First-principles data

Within DFT (PBE), MnP-type nickel monosilicide in No. 62 ((001) plane strained biaxially by -3%) is found to have a longest Ni–neighbour distance in the first coordination sphere of 2.759 Å and an ε$_{⊥}$ (normal to the (001) plane) of 3.403 %.